{"compound": "Ga5P2As2Sb", "space_group": "R3m", "method": "HSE06 hybrid DFT", "formation energy [eV/atom]": -0.4}
{"compound": "rhombohedral Sn5S2Se2Te", "space_group": "R3m, #160", "system": "+2.4% biaxial strain in the (10-10) plane, other dimensions held", "method": "HSE03", "mean in-plane stress, positive in tension [GPa]": 1.657}
{"compound": "cubic SnSr2", "space_group": "Fm-3m, #225", "method": "r2SCAN meta-GGA", "electron effective mass [m_e]": 0.53}
{"compound": "tetragonal NbTa2Ge2", "space_group": "P4/mbm, #127", "method": "HSE06 hybrid DFT", "calculated band gap [eV]": 0.0}